crystal & system & functional & result \\
\hline
wurtzite GaN with Y on 25% of the cation sites & stress-free, one quasi-random Ga36Y12N48 cell & r2SCAN+rVV10 & effective coordination number around Ga 4.0; average bond distance of Ga to its bonded neighbors 1.965 angstrom; effective coordination number around Y 4.0; average bond distance of Y to its bonded neighbors 2.227 angstrom; effective coordination number around N 3.7; average bond distance of N to its bonded neighbors 1.998 angstrom \\
flat-layered hexagonal phase of GaN, with out-of-plane buckling not allowed & epitaxially strained to the (0001) plane of the wurtzite phase at -2% biaxial strain & r2SCAN+rVV10 & effective coordination number around Ga 3.0; average bond distance of Ga to its bonded neighbors 1.797 angstrom; effective coordination number around N 3.0; average bond distance of N to its bonded neighbors 1.797 angstrom \\